We ran DFT (PBE) on RuPtPd2Si4 in Pm and found that its density of states within about 0.2 eV of the Fermi level is 0.372 states/eV per atom.

When Ga₃AlP₄ in P3m1, trigonal (under uniaxial strain of -2% in the [0001] direction) is calculated with GFN1-xTB (tight binding), the volume is 22 Å³/atom.

We ran PET-OMat-S (machine-learned potential) on Sc₃NiC₄ in Immm, orthorhombic and found that its volume is 11 Å³/atom.

We ran DFT (PBEsol) on a sheet of CrBi₂S₂Te₂ (+1.5% equibiaxial in-plane strain) and found that its net moment is 0.6 μB/atom.

When HfSiN₂O in Cm, monoclinic is calculated with MACE-MPA-0 (machine-learned potential), the shear modulus (Hill average) is 58.72 GPa, the Young's modulus (Hill average) is 146.3 GPa, the Poisson's ratio (Hill average) is 0.246, the longitudinal speed of sound in a polycrystal is 5.473 km/s, the transverse speed of sound in a polycrystal is 3.178 km/s and the elastic Debye temperature is 432.4 K.

We ran vdW-DF-C09 on Rb₂InCuCl₆ in Fm-3m, cubic (ε_biax = -2.4% in the (001) plane) and found that its calculated band gap is 0.0 eV.

When a sheet of HfPtS₂Te₂ (uniaxial Δa/a_0 = +1.5% at fixed transverse dimensions, with a the shortest lattice vector) is calculated with DFT (PBE) (remark: doubtful), the density of states within about 0.2 eV of the Fermi level is 0.294 states/eV per atom.

We ran DFT (PBE) on a sheet of GaS (+6% uniaxial strain in its plane, at right angles to a shortest lattice vector) and found that its ionization energy is 6.1 eV.

We ran DFT (PBEsol) on Sr₂TiVTe₆ in P-3m1, trigonal and found that its lattice constant a is 7.447 Å, its lattice constant c is 5.999 Å, its density is 5.991 g/cm³ and its mean distance to the nearest neighbour is 2.885 Å.

When HfTiO4 in P-4m2 is calculated with DFT (PBEsol), the calculated band gap is 2.4 eV. In the lab, HfTiO4 (orthorhombic, Pbcn) shows an optical gap of 3.42 eV (film, annealed, indirect allowed transition, XPS Hf:Ti 0.38:0.62, optical absorption).

We ran PBE+D3(BJ) on SbAsF₆ in Pm, monoclinic (under +5.4% shear between [100] and [010]) and found that its calculated band gap is 4.7 eV.

We ran DFT (PBEsol) on Ir₂NiCu in I4/mmm, tetragonal and found that its energy of formation is 0.2 eV/atom.